Calculated properties

compound & symmetry & system & method & remark & result \\
\hline
Ni2InO4 & Fd-3m & (311) surface & RPBE & - & ΔE_OOH* (RPBE) 3.22 eV \\
GeSi2O6 & C2/c & - & DFT (r2SCAN) & - & calculated energy gap 4.47 eV \\
CsBa2PCl2 & P63/mmc & - & hybrid DFT (HSE06) & - & calculated energy gap 2.05 eV \\
Bi2S & P2/m & - & r²SCAN+rVV10 & - & theoretical density 8.15 g/cm³; signed distance to the hull of all other phases (positive above) 57 meV atom⁻¹; energy of cohesion 2.92 eV atom⁻¹; DOS at E_F 0.00 per eV per atom \\
PtGe2Te2I4 & P-3m1 & - & rev-vdW-DF2 & - & theoretical density 6.32 g/cm³; signed distance to the hull of all other phases (positive above) 33 meV atom⁻¹ \\
ordered Sr0.75Ca0.25O2 & I4/mcm & (110) surface plane & DFT (r2SCAN) & - & surface formation energy 0.66 J m-2 \\
ordered Ba1.5Sr0.5C3 & P-1 & - & r²SCAN+rVV10 & - & E_f -0.15 eV atom⁻¹ \\
Mg5CuO6 & C2/m & - & HSE06 (on a learned potential's structures, which DFT didn't relax again where its forces were small, with any size correction from that potential's own relaxations, and in HSE06's lattice) & - & O vacancy migration barrier along the lowest-energy path (HSE06) 1.91 eV \\
MgCaTe2 & R-3m & - & DFT (r2SCAN) & - & magnetization M 0.00 μB/atom \\
NbTiHfC3 & Imm2 & - & DFT (r2SCAN) & - & modulus of rigidity (G) 204 GPa; Young's modulus (Y) 490 GPa \\
SnRa3O & Imma & - & hybrid DFT (HSE06) & - & E_f -1.28 eV atom⁻¹ \\
ordered Mg0.75Cd0.25O & Cmmm & - & hybrid DFT (HSE06) & - & n-type Fermi surface complexity factor N_v*K* from HSE06 1; effective mass m* of electrons along the axis of smallest mass from the HSE06 hybrid functional 0.31 m_0; HSE06 electron effective mass along the heaviest direction 0.33 m_0; assured N_v*K* for electrons (HSE06) 1; assured conduction-band density of states effective mass at the HSE06 level 0.31 m_0; minimum vertical separation between the two lowest conduction bands near the CBM (HSE06, up to 5 eV) 3.76 eV \\
TaWMoAl & Pmmm & - & DFT (r2SCAN) & - & E_f -0.19 eV atom⁻¹ \\
SrB4O7 & P2_12_12 & H at an interstitial site & DFT (r2SCAN) & - & interstitial hydrogen binding energy -3.67 eV; ΔV on adding one H atom 6.7 Å3; change in the cell's net magnetic moment due to a single hydrogen interstitial 1 μ_B \\
GaRu2Ge & P4/mmm & - & DFT (r2SCAN) & - & modulus of rigidity (G) 88 GPa; Young's modulus (Y) 235 GPa \\
GaInTl2Te4 & I-42m & (110) surface plane & r²SCAN+rVV10 & - & surface formation energy 0.31 J m-2 \\
ZnHgSbI & Pmma & - & HSE06+D3 & - & magnetization M 0.00 μB/atom \\
Al6Nb3ZrSc4 & P6mm & (20-21) surface plane & DFT (r2SCAN) & - & surface formation energy 1.88 J m-2 \\
Mo3V2O12 & C2/c & (11-1) surface plane, on: cation & r²SCAN+U & - & adsorption energy E_ads of H2O on a surface metal or metalloid cation -1.54 eV; adsorption energy E_ads of NH3 on a surface metal or metalloid cation -2.00 eV; H2O adsorption energy minus NH3 adsorption energy on a metal/metalloid cation 0.46 eV \\
Cu7K40SbO16Se8 & Fmm2 & - & HSEsol & - & V/N 26.6 Å3/atom \\
Pa2CsP3 & P-3m1 & - & DFT (r2SCAN) & - & magnetization M 0.00 μB/atom \\
Mg3K2Cs2F10 & I4/mmm & wavelength: 589 & HSE06 with independent particles & - & HSE06 absorption coefficient at 589 nm 0 per μm; electronic dielectric constant ε_∞ (HSE06, IPA) 2.16; Abbe number ν_d calculated with HSE06 bands 102.5 \\
KAlC2N4 & I-42d & vacancy on the N sublattice & the study of a defect in DD-RSH-CAM (with r²SCAN+rVV10's lattice and size correction) & - & DD-RSH-CAM donor ionisation energy E_CBM − E_D of the anion vacancy 3.42 eV; acceptor charge transition level (CTL) of the defect above E_V in DD-RSH-CAM 6.65 eV; DD-RSH-CAM depth of the defect's deepest level from the nearer band edge 3.42 eV \\
ordered Ta0.5Nb0.5 & P4_2/mmc & (201) surface plane & DFT (r2SCAN) & - & surface formation energy 2.40 J m-2 \\
V17Si40 & C222 & - & DFT (r2SCAN) & the magnetic order is undecided & largest atom-resolved magnetic moment 0.14 μ_B; saturation magnetic polarisation J_s 0.03 T; Fermi-level spin polarization magnitude 6 %; energy of the lowest non-ferromagnetic order relative to the ferromagnetic state 0.0 meV per magnetic atom \\
Li2Al2TiSi3O12 & P21 & - & hybrid DFT (HSE06) & - & calculated E_g^dir 5.71 eV \\
HfTi3C3N & R3m & (01-18) surface & RPBE & on the second side of (01−18), N next to Hf, H to C and Hf & E_a(NH3(g) dissociative adsorption, RPBE) 0.17 eV; dissociation barrier of adsorbed NH3 (RPBE) 0.83 eV; E_TS for NH3 dissociation in RPBE 0.17 eV \\
GeNF & P-3m1 & scheme: MBD-FI, parts: layers & HSE06+MBD-FI & - & interlayer binding energy (HSE06+MBD-FI) 11.7 meV/Å^2 \\
Hf11N12 & R-3m & - & DFT (r2SCAN) & - & theoretical density 13.07 g/cm³; signed distance to the hull of all other phases (positive above) 70 meV atom⁻¹; energy of cohesion 7.44 eV atom⁻¹; DOS at E_F 0.11 per eV per atom \\
Ru4YCaBaSi4 & Cmmm & (100) surface plane & DFT (r2SCAN) & - & workfunction 2.41 eV \\
GeSi8 & P21 & - & r²SCAN+rVV10 & - & V/N 20.5 Å3/atom \\
Zn9Ni3Y & C2/m & (001) surface plane, non-spin-polarized & DFT (r2SCAN) & - & surface formation energy 1.32 J m-2 \\